formula, space group, system, theory, remark, result
gaseous HfCp(NMe2)2⁻, -, "singlet, anion of: (cyclopentadienyl)bis(dimethylamido)hafnium", ωB97X-D3(BJ), more diffuse functions might bind the anion more; the ion is at best metastable, shortest center-to-ligand Hf-C distance 2.392 Å; longest centre–ligand distance r_max(Hf–C) 2.604 Å; r(Hf-N) (center to ligand) 2.096 Å; narrowest Cp-Hf-N angle 115 °; largest Cg–Hf–N angle (Cg = Cp ring centroid) 130 °; angle N-Hf-N 115 °
bare Cu(111), -, "surface Cu atom (bonded to 9 Cu, and to O of the adsorbate; 0.1 Å above the adsorbate-free surface's top heavy atom; one of 2 alike) beside intact adsorbed hexafluoroacetylacetone (enol), coverage 1.14 per nm²", r2SCAN+rVV10, -, smallest bonded Cu–Cu distance 2.51 Å; Cu-Cu bond length (max) 2.61 Å; Cu–O bond length to the adsorbate 2.06 Å
reduced-density amorphous InGaZnO4 (ρ = 5.24 g cm⁻³), -, "O atom (neighbours Ga at 1.85 Å (which has 3 O), Zn at 2.02 Å (4 O), In at 2.03 Å (4 O); 3.4 Å from the defect) at an O vacancy (charge +1; the missing O was bonded to 2 In, 1 Ga and 1 Zn; nearest metals Ga at 1.8 Å, Zn at 2.3 Å, In at 2.4 Å, In at 3.1 Å and Ga at 3.7 Å)", HSE06 on r2SCAN geometries, not checked against measurements; a learned potential made the glass; this form is never the stable one in HSE06, ¹⁷O isotropic hyperfine coupling constant -68.0 MHz; principal ¹⁷O hyperfine coupling constant of smallest magnitude -59.1 MHz; ¹⁷O hyperfine principal value (intermediate in magnitude) -60.3 MHz; largest-magnitude ¹⁷O A-tensor principal component -84.5 MHz
HfO2 on the In-terminated InP(001) surface, -, O atom (bonded to 1 Hf at 1.98 Å and 2 In at 2.10 to 2.21 Å; 0.4 Å into the InP from the interface) in a stack, HSE06 ΔSCF, atoms' shifts narrowly missed their lab check; one small model of the interface; includes this model's interface dipole, O 1s chemical shift from the average binding energy in the bulk-like region of the amorphous HfO2 -0.46 eV
4-atom Cu cluster on the bare InP(110) surface, -, "most stable structure located, not reacted with the substrate", GGA-PBEsol, the same calculation in r2SCAN+rVV10 missed its lab check; an atom lies within the surface; may include a change of the surface itself; includes the cost of raising sunken adatoms to the surface; rests on an intact structure that is metastable against reacting with the surface, E_(N−1) + E_1 − E_N (adsorbed clusters and isolated adatom) 0.97 eV
gas-phase dissociative ionization e⁻ + Hf(OiPr) → Hf⁺ + OiPr + 2 e⁻, -, -, PBE0-D3(BJ)//ωB97X-D3(BJ), not checked against measurements; an atom's spin-orbit lowering may be too small, thermochemical onset at 0 K 11.76 eV
cubic CaF2 (calcium fluoride), "Fm-3m, #225", "cleavage along the (111) plane, fluorite structure", r²SCAN, this method missed its lab check; leaves out plastic flow and lattice trapping, "Griffith fracture toughness K_Ic (min. over crack front orientations) 0.345 MPa m^0.5; ideally brittle (Griffith) mode I toughness, maximised over crack front orientation 0.347 MPa m^0.5"
unpassivated GaN(10-10) surface, -, "etch step CH2F2(g) → CH2F (on 1 N) + F (on 1 Ga) (CH2F2 breaking its C-F bond), lateral cell size: 0.99 nm²", rev-vdW-DF2//r2SCAN+rVV10, not checked against measurements, E(TS) − E(adsorbed reactants) 1.25 eV; energy of the transition state with respect to the infinitely separated reactants 0.72 eV; reverse barrier 3.18 eV; largest energy rise from any state to a later one on the reaction profile (overall barrier) 1.25 eV
amorphous fluorinated silicon oxide (SiOF) with 7 at.% fluorine (simulation cell Si36F8O68), -, "one He atom, site of lowest insertion energy in one supercell, nearest atom of the unperturbed glass 3.12 Å from its center, tightest contact He–O 3.14 Å", PBE0-D3(BJ) on r2SCAN+rVV10 geometries, not checked against measurements; the glass is a bond-switching model, "solution energy (relative to the free gas, negative if bound) -0.05 eV"
orthorhombic TiSi2 (titanium disilicide), "Fddd, #70", "sulfur trapped by the titanium vacancy, S coordinated by 4 Ti and 6 Si, one Si displaced from its site onto the Ti sublattice, vacancy formation energy included, S referenced to S2 gas and removed Ti to elemental Ti", r²SCAN, not checked against measurements, solution energy without ZPE correction 3.60 eV; heat of solution with zero-point correction 3.62 eV
Ru, P63/mmc, "free-standing 2.35 nm thick (10-10) film, 20 atomic layers, both faces Ru-terminated and cut 0.78 Å above the next layer, 300 K, current along [1-210]", r²SCAN, "not checked against measurements; magnetic here, unlike the bulk, perhaps spuriously; functionals differ widely on its moments", ballistic conductance per unit width at E − E_F = -0.2 eV 38.2 G₀/nm; ballistic conductance per unit width at E − E_F = -0.1 eV 37.6 G₀/nm; ballistic conductance per unit width at E − E_F = +0.1 eV 37.1 G₀/nm; ballistic conductance per unit width at E − E_F = +0.2 eV 38.5 G₀/nm
"SiO2 (amorphous, surface OH: 4.1 nm⁻²)", -, "band of the bend of OH bonded to Si (mixed with the motion of the slab's own bonds; Si-O stretch of OH bonded to Si; the 3rd highest in wavenumber of 4 such; one mode per cell) at the reacting site before the step O-H* + SiMe3(NMe2) → O-SiMe2(NMe2)* + CH4, slab model with a cell area of 1.5 nm²", rev-vdW-DF2, "not checked against measurements; one small patch, and a learned potential made the glass; less sure, as it couples to atoms that were held", per-cell infrared absorption intensity for light polarized normal to the surface 62 km/mol
cyclo[C(CH3)(O)CHCHCHCH](ads) on Rh(111), -, -, rev-vdW-DF2, this method missed its lab check, "formation energy taking CH4(g), H2O(g) and H2(g) as reference states 5.20 eV"
Rh5 cluster adsorbed on monolayer MoTe2, -, "most stable structure located, not reacted with the substrate", rev-vdW-DF2, the same calculation in r2SCAN+rVV10 missed its lab check, "binding energy per atom relative to isolated adatoms (positive = bound) 0.70 eV; E_(N−1) + E_1 − E_N (adsorbed clusters and isolated adatom) 0.82 eV; E_f/atom, referenced to the bulk metal 2.04 eV; E_b = (E_slab + n E_atom − E_cluster/slab)/n 4.07 eV"
clean TiN(100) slab versus an a-Si3N4 slab with mixed termination (4.3 NH2 + 4.3 NH per nm²), -, "initial uptake of RuO4 after the inhibitor butylamine (100 Pa; a full layer wherever it stays), p_precursor = 10 Pa", transition-state theory on rev-vdW-DF2//r2SCAN+rVV10 (no better than guessing on published processes), "this method missed its lab check on sticking probabilities; first steps on ideal surfaces, not a film's selectivity; one patch of a glass that a learned potential made; the slab has a lower form; this approach missed its lab check on selectivity; uptake on Si3N4 may be too low; uptake on TiN(100) is rough", log10 of the uptake rate on TiN(100) over that on Si3N4 at 150 °C 9.5; log10 of the uptake rate on TiN(100) over that on Si3N4 at 250 °C 9.0
the gas-phase dissociation TiHCl⁻ → TiH + Cl⁻, -, -, ωB97M-V//ωB97X-D3(BJ), not checked against measurements; a ground state's spin is unsure, D(0 K) 2.23 eV
gas-phase reaction Ti(OMe)4(OMe2) → Ti(OMe)4 + Me2O, -, -, PBE0-D3(BJ), not checked against measurements, DH_298 (bond dissociation enthalpy) 29.2 kJ mol⁻¹; reaction entropy at 298 K and 1 bar 172 J/(mol K)
tetragonal Al3Ti (titanium trialuminide), "I4/mmm, #139", "substitutional F (F_Ti) in the off-centre configuration, D0₂₂ phase", r2SCAN + defect scattering theory, not checked against measurements, "direction-averaged residual resistivity per atomic percent in the dilute limit 42.2 μΩ cm per at.%; dilute-limit defect resistivity per at.% for current along a 38.9 μΩ cm per at.%; out-of-plane (c-axis) residual resistivity per at.%, dilute limit 48.9 μΩ cm per at.%"
O-vacancy defect in an a-In-Zn-O film composition of In:Zn = 1:1 (atomic), -, "sample #2, 162 atoms", HISS, a learned potential made the glass; not checked against measurements, "E_CBM − ε(+2/0), each charge state in its own ground-state site 0.07 eV"
Mo, Im-3m, "free-standing 0.6 nm diameter [110] nanowire, 8 atoms per repeat", r²SCAN, "magnetic here, unlike the bulk, perhaps spuriously; functionals differ widely on its moments; another spin state competes", broadened density of states at the Fermi level (E_F in the band gap) 0.475 states/(eV atom)
w-ZnO:Mg with Mg at 16.7% of cation sites, -, "(0001) film, equibiaxial strain +1%, one SQS realization (Zn40Mg8O48), single polarization domain", r2SCAN+rVV10, not checked against measurements, elastic stiffness C11 206 GPa; elastic stiffness C12 124 GPa; elastic stiffness C13 111 GPa; elastic stiffness C33 188 GPa; elastic stiffness C44 42 GPa
HfF4(100) slab, -, "reaction Hf* + 4 F* + 3 CH4(g) → Hf vacancy + HfF(CH3)3(g) + 3 HF(g) at a top Hf atom (originally bonded to 6 F), in-plane supercell area: 1.52 nm2", RPBE//r2SCAN+rVV10, r2SCAN+rVV10 missed its lab check on which materials etch, energy of the overall reaction per atom removed 7.82 eV
bare α-Al2O3(0001), -, "Cl atom (bonded to Si, and to Al of the surface) of intact adsorbed SiMe3Cl, coverage 0.73 per nm²", r2SCAN ΔSCF on r2SCAN+rVV10 geometries, "its lab check passed, but had no case like this; at best metastable, as a reacted form is lower", "E_B(Cl 2p3/2) (adsorbate-free surface E_vac = 0, calibrated to one experimental line) 205.98 eV"
reaction Ir(EtCp)(cod)* → Ir(cod)* + (EtCp)* on Ir(111) precovered with 3.7 NH per nm², -, "1.61 nm² cell, cod: 1,5-cyclooctadiene", harmonic transition-state theory on rev-vdW-DF2, "this method missed its lab check on clean surfaces' barriers; the search may have missed a lower arrangement of the layer; the saddle is mainly another motion than the bond's breaking; may be too fast, as any rise to the separated fragments isn't counted", log10(k_f/s⁻¹) at 200 °C -0.8; log10(k_f/s⁻¹) at 300 °C 1.6; log10(k_f/s⁻¹) at 400 °C 3.4